r2SCAN+D3(BJ) run on NbBSe (R-3m, rhombohedral), uniaxial strain ε = -0.75% along [1-100] finished: theoretical band gap = 0.00 eV
PBEsol+U run on ordered Mg0.5Cd0.25Zn0.25O (P-4m2, tetragonal) finished: theoretical band gap = 1.49 eV
HSE06 run on WRu2Si (P4/mmm) finished: theoretical band gap = 0.00 eV
evGW@r2SCAN run on gallium nitride (P42/mnm, tetragonal), at 8 GPa finished: theoretical band gap = 3.82 eV; vs measured: GaN (P63mc) at ambient pressure: band gap 3.4 eV (bulk)
r²SCAN run on ZnAu3Hf2 (P4mm, tetragonal) finished: theoretical band gap = 0.00 eV
AM05 run on MnIr4 (I4/m) (remark: not the ground state) finished: theoretical band gap = 0.00 eV
r2SCAN+SOC run on CuNi4Hf (F-43m, cubic), cell parameters taken from TaNi4Cu finished: theoretical band gap = 0.00 eV
vdW-DF3-opt1 run on InCsTe2 (I-4m2, tetragonal) finished: theoretical band gap = 0.61 eV; vs measured: InCsTe2 (I4/mcm): band gap 2.16 eV